| crystal | symmetry | system | functional | remark | vertical photoionization energy for electron emission from charge state -3 [eV] |
|---|---|---|---|---|---|
| monoclinic HfO2 | P21/c, #14 | Pd incorporated on the Hf sublattice, net spin 0 μB at charge -2 and 1 μB at charge -3 | r2SCAN meta-GGA | such energies were too low in their lab check | 2.10 |